Calculated properties

According to r²SCAN, MgSn2Se3 (C2/m) (Imm2 atomic arrangement) has an energy relative to the Immm order of 0.002 meV/atom.
According to Hartree-Fock, Ca2CdO3 (C2/c) (remark: doubtful: it includes the strain energy of another functional's geometry) has an energy relative to the Immm order of 0.151 meV/atom.